{"formula": "CsKMnCl4Br2", "sg": "No. 119", "xc": "DFT-LDA", "remark": "doubtful: it includes the strain energy of another functional's geometry", "mixing energy relative to K2MnCl4Br2 and Cs2MnCl4Br2 in the I4/mmm structure [meV/atom]": 8.045}